| crystal | symmetry | case | functional | result |
|---|---|---|---|---|
| TiZr₂S₅Se | Cm | -0.75% isotropic strain within the (001) plane | r2SCAN+D3(BJ) | theoretical band gap 0.6 eV |
| NbPd₂ | Immm | +1.2% isotropic strain within the (001) plane | DFT (PBEsol) | volume 15 Å³ per atom |
| C₄H₁₂Si | Pnma | pressure: 6 GPa | rVV10 | volume 7 Å³ per atom |
| Cd2HgSe3 | P3m1 | - | Stillinger-Weber (force field) | bulk modulus 53 GPa |